Crystal, Space group, System, measured, Theory, Remark, Result
2H-GaSb(10-10) surface, -, 7.5 Å film, GaSb (F-43m): ionisation energy 4.8 eV (photoemission threshold), PBEsol, -, ionization energy 4.56 eV
Se1 Te1 W1, "P63mc, hexagonal", "two-dimensional structure, 3 layers", -, HSE03, doubtful, electron affinity 3.23 eV
Hf1 S4 Sn1, "P2/m, monoclinic", "La_Hf center, under +1.5% of biaxial strain in the (100) plane ({0001} on the underlying hexagonal axes), 1 in 4", -, optB88-vdW, -, substitution energy 1.10 eV
Ge1 S2 Sb2 Te2, "R3m, rhombohedral", "two-dimensional structure, 2 layers", -, rev-vdW-DF2, doubtful, ionization energy 6.41 eV